Computed values

monoclinic Mg3PAs (Pm), Ag_Mg (site 1 of 3), 1 in every 18 substituted
functional: PET-OMAD-S+D3(BJ) (machine-learned potential)
substitutional energy: 1.47 eV

vacancy-ordered double perovskite Cs2PtI6, Ga_Pt, 1 in every 4 substituted
functional: r2SCAN
substitutional energy: -0.23 eV

triclinic Bi3SbSeTe5 (P1), Pb_Sb, 1 in every 4 substituted
functional: rVV10
substitutional energy: -0.15 eV

trigonal GeSSe (P3m1), N_S, 1 in every 9 substituted
functional: PET-MAD-S 1.6+D3(BJ) (machine-learned potential)
substitutional energy: 2.41 eV

TaNbO5 (Pmn21), N substituting for O (next to 2 Nb and 1 Ta), 1 in 20
functional: MACE-MPA-0+D3(BJ) (machine-learned potential)
substitutional energy: 4.13 eV

TaMoN2 (P-3m1), S substituting for N, 1 in 18
functional: LDA
remark: doubtful: it includes the strain energy of another functional's geometry
substitutional energy: 2.62 eV

C15 NaPt2 (Fd-3m), Ti_Na, 1 in every 8 substituted
functional: SevenNet-l3i5 (machine-learned potential)
substitutional energy: -0.85 eV

orthorhombic ordered Zr0.5Ti0.5Si (Pmn2_1), Al_Si (next to 2 Si, 4 Ti and 3 Zr), 1 in every 16 substituted
functional: PBE
remark: doubtful: it includes the strain energy of another functional's geometry
substitutional energy: 0.71 eV